Calculated properties

We ran transition-state theory on r²SCAN+rVV10 on the reaction O-BH2* + NH3 → O-BH(NH2)* + H2 (co-reactant's ligand exchange; following O-H* + BH3 → O-BH2* + H2; the grafted B is bonded to one O of the surface) on α-cristobalite SiO2(101) with 4.9 single silanols per nm² (1.63 nm² cell) (remark: this method missed its lab check on barriers) and found that its lg(r/s⁻¹) per vacant site for reaction from the gas phase at 300 °C and 1 Torr is 2.8, its lg(r/s⁻¹) per vacant site for reaction from the gas phase at 400 °C and 1 Torr is 2.5, its log10 k for the surface reaction of the adsorbed reactant (k in s⁻¹, 100 °C) is 0.0, its log10 k for the surface reaction of the adsorbed reactant (k in s⁻¹, 200 °C) is 2.6, its log10 k for the surface reaction of the adsorbed reactant (k in s⁻¹, 300 °C) is 4.3 and its log10 k for the surface reaction of the adsorbed reactant (k in s⁻¹, 400 °C) is 5.4.
When the etch step (*Ge)2(*GeF)GeF + H2O(g) → (*Ge)2GeF(OH) + *GeHF (H2O breaking the Ge-Ge dimer bond) on dimerized Ge(100)-(2×1) with one terminal Ge-F bond per dimer atom (periodic slab with a lateral area of 1.28 nm²) is calculated with transition-state theory on HSE06-D3(BJ)//r²SCAN+rVV10 with a ωB97M-V cluster correction (remark: r2SCAN+rVV10 missed its lab check on barriers), the log10 of the rate of passage through the TS in s⁻¹ per free site from the gas-phase reactant at 1 Torr and 250 °C is 0.2, the log10 of the rate of passage through the TS in s⁻¹ per free site from the gas-phase reactant at 1 Torr and 600 °C is 1.1, the log₁₀ of the surface reaction rate constant k (s⁻¹) from the adsorbed state at 25 °C is -1.5, the log₁₀ of the surface reaction rate constant k (s⁻¹) from the adsorbed state at 250 °C is 4.4 and the log₁₀ of the surface reaction rate constant k (s⁻¹) from the adsorbed state at 600 °C is 7.6.
When the etch step (*N)2SiF2 + CH3F(g) → (*N)SiF3 + *N(CH3) (CH3F breaking the Si-N back bond; once the site has reacted with 1 HF; the site also has a dative bond to *NH2) on β-Si₃N₄(0001) surface with 6.0 F atoms and 6.0 NH groups per nm² (periodic slab with a lateral area of 1.50 nm²) is calculated with transition-state theory on RPBE//r²SCAN+rVV10 (remark: r2SCAN+rVV10 missed its lab check on barriers), the log10 of the rate of passage through the TS in s⁻¹ per free site from the gas-phase reactant at 1 Torr and 25 °C is -47.4, the log10 of the rate of passage through the TS in s⁻¹ per free site from the gas-phase reactant at 1 Torr and 250 °C is -26.5 and the log10 of the rate of passage through the TS in s⁻¹ per free site from the gas-phase reactant at 1 Torr and 600 °C is -15.2.